Computed values

BN, recoiling N atom, hexagonal BN structure, bonded to 3 B, 192-atom cell at 0 K, at r2SCAN+rVV10's lattice, kicked along [1 -0.27 -0.73 -0.74], 64° from pointing at a bonded neighbour, on a line that passes 0.7 Å from the B atom 4.0 Å ahead by r2SCAN molecular dynamics (remark: not checked against measurements; from the kinematics of one head-on collision with a free atom) -> minimum incident Xe ion energy to transfer the threshold displacement energy (any surviving defect) 81.5 eV, threshold electron energy for any lasting knock-on damage 157 keV
bare tetragonal SrTiO3(001), TiO2-ended, ordered monolayer of the phosphonic acid C10H6F17O3P (R-PO(OH)2 → RPO3H* + H*, R = 1H,1H,2H,2H-perfluorodecyl, H* on a surface anion), 3.3 molecules per nm², 1 per cell by optB88-vdW on rev-vdW-DF2 geometries (remark: this kind of calculation missed its lab check; such changes were mostly too negative) -> coating-induced work function change Δφ from the vacuum level shift under flat-band conditions 0.98 eV
non-crystalline In–Ga–Zn oxide with [In]:[Ga]:[Zn] = 2:1:1, O atom (of those within 4 Å) whose 1s level changes most at an O vacancy (charge +2) by r2SCAN with a full core hole (remark: such values missed their lab check; a learned potential made the glass; some sites aren't minima in HSE06; some sites include a lasting rearrangement of the glass) -> photon energy at which the O K-edge absorption cross-section rises to 0.25 Mb (mean of 34 sites, 1 eV broadening, calibrated on the experimental ZnO peak) 531.74 eV, minimum O K-edge absorption onset over 34 sites (cross-section threshold 0.25 Mb, 1 eV broadening, calibrated to the measured ZnO peak) 530.33 eV, O K-edge onset (σ = 0.25 Mb, 1 eV broadening, calibrated to expt. ZnO peak, max. of 34 sites) 532.82 eV, standard deviation (1σ) of the O K-edge absorption onset over 34 sites 0.48 eV, average O K-edge NEXAFS onset energy (4 sites each bonded to 2 In and 1 Ga, 0.25 Mb cross-section criterion, 1 eV broadening, aligned using the experimental ZnO peak) 531.79 eV, onset energy E$_{onset}$ of the O K absorption edge at 0.25 Mb (average of the 4 sites with a first coordination shell of 2 In, 1 Ga and 1 Zn, 1 eV broadening, calibrated against the measured ZnO peak) 531.98 eV
BP (F$\bar{4}$3m), P substituting for B at the B core of a 30° Shockley partial, Burgers vector 1/6⟨112⟩, line along ⟨110⟩, glide plane (111), core structure: glide set, with its core atoms paired along the line, one defect per 12.8 Å of line by r²SCAN -> nearest-neighbor distance of P at the dislocation core, charge state +2 2.04 Å, net atomic charge of P at the dislocation core from Löwdin population analysis, charge state +2 0.43 e, distance from the dislocation core center to the most stable site, q = +2 0.6 Å, Voronoi excess volume, before segregation, of its most favourable core site at charge +2 -3.9 %
AlN, boron dopant on an aluminum site next to a sulfur dopant on a nitrogen site, charge 0, spin 1/2, about Cs symmetry, nucleus: Al with 4 N at 1.88 to 1.92 Å, 2.49 Å from the atom with the most spin, mean of 2 alike by DD-PBE0 on HSE06 geometries (remark: this charge is never the stable one) -> e²qQ/h of ²⁷Al -1.87 MHz, N↑ − N↓ in the atom's Voronoi cell 0.064 electrons
gas-phase protolysis Mo((CH3)3CN)2Cl2 + HI → Mo((CH3)3CN)2ClI + HCl by ωB97M-V//ωB97X-D3(BJ) (remark: this method missed its lab check on activation energies) -> activation enthalpy at 298 K relative to the separated reactants on the singlet surface 34.4 kJ mol⁻¹
ZnInGaO$_{4}$ (R3m), cobalt dopant on an indium site, ordered structure, neutral charge state, defect concentration 1×10²⁰ cm⁻³ by PBEsol (partly with r2SCAN force constants) + T-matrix and Boltzmann transport (remark: the same calculation in r2SCAN missed its lab check; the real, disordered material conducts heat much less well) -> κ$_{ph}$(300 K) along c 15.9 W/m·K
α-cristobalite SiO2(101) with 4.9 single silanols per nm², band of the antisymmetric Hf-O stretch of OH bonded to Hf (one mode per cell) at the reacting site before the step Hf-O-H* + Hf(NMe2)4 → Hf-O-Hf(NMe2)3* + HNMe2 (earlier: HfCl4 binds at O-H and loses Cl as HCl, then H2O replaces the grafted group's Cl with OH, releasing HCl (three times)), 1.6 nm² cell by r2SCAN+rVV10 (remark: not checked against measurements; less sure, as it couples to atoms that were held) -> IR intensity per cell from the dynamic dipole normal to the surface 0.8 km/mol
bare Ru(0001), one impact of a neutral 15 eV Ar atom, incident along the normal, on a line that passes 0.77 Å from Ru at the top and 1.30 Å from Ru 2.0 Å below the top, slab at 0 K, depths below the host's highest atom, negative above it by r2SCAN molecular dynamics (remark: one trajectory, not a mean) -> projectile depth at 64.8 fs -1.90 Å, projectile depth at 76.3 fs -2.40 Å, projectile depth at 87.5 fs -2.90 Å, projectile depth at 109.7 fs -3.92 Å, projectile depth at 120.8 fs -4.43 Å
Y2O3 (Ia-3), bixbyite-type structure, in tension along [110], other stresses relaxed by r²SCAN -> transverse strain ε_[001] under an applied tensile strain of 1% -0.4 %, transverse strain ε_[001] under an applied tensile strain of 2.5% -1.0 %, transverse strain ε_[001] under an applied tensile strain of 5% -2.1 %, transverse strain ε_[001] under an applied tensile strain of 7.5% -3.2 %, transverse strain ε_[001] under an applied tensile strain of 10% -4.3 %, transverse strain ε_[001] under an applied tensile strain of 12.5% -5.4 %
α-quartz GeO$_{2}$, fluorine dopant on an oxygen site next to a fluorine dopant on an oxygen site, charge -1, spin 1/2, about C1 symmetry, nucleus: F with 1 Ge at 1.83 Å, part of the defect, 1.83 Å from the atom with the most spin by HSE06 (remark: this charge is never the stable one) -> N↑ − N↓ in the atom's Voronoi cell 0.012 electrons, p-projected spin magnetization within the atom's PAW sphere 0.004 electrons
W–O bond scission in WO$_{2}$(OH)-OWO$_{2}$OH, a molecular model of WO$_{3}$, via acidic hydrolysis with H$_{3}$O⁺ in water, 1 further explicit water, etchant at 1 mol/L, hydrolysis by B3LYP-D4/C-PCM (remark: this method missed its lab check; rough, as its top isn't a saddle; the metal has fewer neighbors than in many solids, so may react far more easily than its film; the metal may hold too few waters; with so few waters the barrier may be far off; ωB97M-V's barriers on metals are below measured ones; forms with a further bridge, which can be much lower, were left out) -> ΔG(lower → upper point) at T = 25 °C using the barrier-determining pair from ωB97M-V 34.1 kJ mol⁻¹